Simulation summary

With transition-state theory on rev-vdW-DF2//r2SCAN+rVV10, we obtain for bis(cyclopentadienyl)dimethylhafnium adsorbed on a full inhibitor layer of aniline (bound by aniline + OH* → C6H6N* + H2O; 4.2 per nm²), less one molecule per cell, on amorphous HfO2 film surface with an areal OH density of 6.7/nm² (surface cell area 1.19 nm²) (remark: not checked against measurements; one patch of a glass that a learned potential made; with estimated vibrations) an Arrhenius activation energy of molecular desorption at 250 °C of 0.56 eV, a log10 of the rate coefficient for molecular desorption in s⁻¹ at 150 °C of 11.1 and a log10 of the rate coefficient for molecular desorption in s⁻¹ at 250 °C of 12.4.
Calculations on tricarbonyl(trimethylenemethane)ruthenium adsorbed on a full inhibitor layer of 2,2,6,6-tetramethyl-3,5-heptanedione (enol) (bound by Hthd + OH* → C11H19O2* + H2O; 1.4 per nm²), less one molecule per cell, on amorphous SiO2 film surface with an areal OH density of 4.1/nm² (surface cell area 1.45 nm²) with transition-state theory on r2SCAN+rVV10 (remark: not checked against measurements; one patch of a glass that a learned potential made; the slab has a lower form; with estimated vibrations) yield an Arrhenius activation energy of molecular desorption at 250 °C of 0.70 eV, a log10 of the pre-exponential for desorption of the adsorbed molecule without reaction, in s⁻¹, at 250 °C of 17.6, a log10 of the rate coefficient for molecular desorption in s⁻¹ at 150 °C of 9.2, a log10 of the rate coefficient for molecular desorption in s⁻¹ at 250 °C of 10.8 and a log10 of the rate coefficient for molecular desorption in s⁻¹ at 350 °C of 11.9.
With transition-state theory on optB88-vdW//r2SCAN+rVV10, we obtain for dicarbonyl(cyclopentadienyl)(ethyl)ruthenium adsorbed on bare W(110) (1.13 nm² cell) (remark: not checked against measurements) an Arrhenius activation energy of molecular desorption at 250 °C of 3.68 eV, a log10 of the rate coefficient for molecular desorption in s⁻¹ at 150 °C of -22.9, a log10 of the rate coefficient for molecular desorption in s⁻¹ at 250 °C of -14.5, a log10 of the rate coefficient for molecular desorption in s⁻¹ at 350 °C of -8.8 and a log10 of the rate coefficient for molecular desorption in s⁻¹ at 450 °C of -4.8.
Calculations on tricarbonyl(cycloheptatriene)molybdenum adsorbed on a full inhibitor layer of acetylacetone (enol) (bound by Hacac + OH* → C5H7O2* + H2O; 3.6 per nm²), less one molecule per cell, on amorphous Al2O3 film surface with an areal OH density of 7.2/nm² (surface cell area 1.11 nm²) with transition-state theory on r2SCAN+rVV10 (remark: not checked against measurements; one patch of a glass that a learned potential made; the slab has a lower form; with estimated vibrations) yield an Arrhenius activation energy of molecular desorption at 250 °C of 0.62 eV, a log10 of the pre-exponential for desorption of the adsorbed molecule without reaction, in s⁻¹, at 250 °C of 17.9, a log10 of the rate coefficient for molecular desorption in s⁻¹ at 150 °C of 10.6, a log10 of the rate coefficient for molecular desorption in s⁻¹ at 250 °C of 12.0 and a log10 of the rate coefficient for molecular desorption in s⁻¹ at 350 °C of 12.9.
With transition-state theory on optB88-vdW//r2SCAN+rVV10, we obtain for bis(cyclopentadienyl)dimethylhafnium adsorbed on a full inhibitor layer of acetic acid (bound by AcOH + NH2* → C2H3O2* + NH3; 4.3 per nm²), less one molecule per cell, on amorphous Si3N4 with 4.3 NH2 and 4.3 NH per nm² (1.16 nm² cell) (remark: not checked against measurements; one patch of a glass that a learned potential made; the slab has a lower form; with estimated vibrations) an Arrhenius activation energy of molecular desorption at 250 °C of 1.01 eV, a log10 of the rate coefficient for molecular desorption in s⁻¹ at 150 °C of 5.7, a log10 of the rate coefficient for molecular desorption in s⁻¹ at 250 °C of 8.0 and a log10 of the rate coefficient for molecular desorption in s⁻¹ at 350 °C of 9.6.
Calculations on (dimethylamino)trimethylsilane adsorbed on Ru(0001) with a (2×2) overlayer of 0.25 ML O in hcp hollow sites (surface cell area 1.01 nm²) with transition-state theory on r2SCAN+rVV10 (remark: not checked against measurements) yield an Arrhenius activation energy of molecular desorption at 250 °C of 1.14 eV, a log10 of the pre-exponential for desorption of the adsorbed molecule without reaction, in s⁻¹, at 250 °C of 18.6, a log10 of the rate coefficient for molecular desorption in s⁻¹ at 150 °C of 5.0, a log10 of the rate coefficient for molecular desorption in s⁻¹ at 250 °C of 7.7, a log10 of the rate coefficient for molecular desorption in s⁻¹ at 350 °C of 9.4 and a log10 of the rate coefficient for molecular desorption in s⁻¹ at 450 °C of 10.6.
With transition-state theory on rev-vdW-DF2//r2SCAN+rVV10, we obtain for MoF6 adsorbed on TiN(111) fully covered by F atoms sitting where the next N layer would be (surface cell area 0.93 nm²) (remark: not checked against measurements; includes a rearrangement of the surface) an Arrhenius activation energy of molecular desorption at 250 °C of 1.26 eV, a log10 of the rate coefficient for molecular desorption in s⁻¹ at 150 °C of 0.9, a log10 of the rate coefficient for molecular desorption in s⁻¹ at 250 °C of 3.8, a log10 of the rate coefficient for molecular desorption in s⁻¹ at 350 °C of 5.8 and a log10 of the rate coefficient for molecular desorption in s⁻¹ at 450 °C of 7.1.